Computed values

Q: What does ωB97X-D3(BJ) give for gaseous BF(OH)2⁺ (doublet, cation of: fluorodihydroxyborane)?
A: The B-F distance is 1.276 Å, the B-O distance (center to ligand) is 1.390 Å, the smallest F-B-O angle is 128 degrees, the largest F-B-O angle is 131 degrees and the O-B-O angle is 101 degrees.